| Formula | Symmetry | System | Method | Result |
|---|---|---|---|---|
| AgCo2Sc5 | Fmmm | neutral Va_Ag center, 32-atom cell | DFT-r2SCAN | mean outward relaxation of the nearest neighbours around the defect -0.004 Å; maximum host-atom displacement Δr_max 0.045 Å |
| TiK2F5 | Immm | (100) surface plane, 6.0 Å film | PBEsol+DMFT | long-time d-shell moment in the paramagnet (maximum over sites) 0.976 μ_B; largest unscreened (instantaneous) d-shell local moment 1.201 μ_B; ratio of the quasiparticle effective mass to the band mass 1.000 |
| PtCuGa4 | P4/mmm | (101) surface, 13.5 Å film | DFT-r2SCAN | average nearest-neighbor distance 2.489 Å; vertical distance between the film's topmost and bottommost nuclei 11.51 Å; shortest nearest-neighbor distance 2.469 Å |
| TiZr2S2Se4 | P3m1 | Ta_Zr center (next to 6 Se), 1 in 8 | rVV10 | substitution energy 1.67 eV |
| SnAgAu6 | P-6m2 | - | r2SCAN+SOC | N(E) within ~0.4 eV of E_F 0.278 states/eV per atom |
| BiInAg | F-43m | neutral Va_Ag center, 24-atom cell | DFT-HSE06 | N(E) within ~0.4 eV of E_F 0.473 states/eV per atom |
| GaZnAg6 | P4/mmm | - | DFT-r2SCAN | a 4.107 Å; lattice constant c 7.918 Å |
| SnGa3Pt4Ba2 | P-4m2 | - | DFT-r2SCAN | a 4.582 Å; lattice constant c 10.38 Å |
| NaKPH | P3m1 | (11-20) surface plane, 9.9 Å film | HISS | conduction band minimum below the vacuum level 1.86 eV |
| SnCs2Sb2 | C2/c | neutral Va_Sn center, 30-atom cell, from the pure elements | DFT-PBEsol | energy of formation 1.95 eV |
| PdRuGeSi | Pmn2_1 | Zn_Si center, 1 in 8 | PET-MAD-S 1.6 (machine-learned potential) | substitution energy 0.91 eV |
| Zr2Al4C5 | C2/m | Hg_Al center (site 1 of 2), 1 in 12 | DFT-r2SCAN | N(E) within ~0.4 eV of E_F 0.205 states/eV per atom |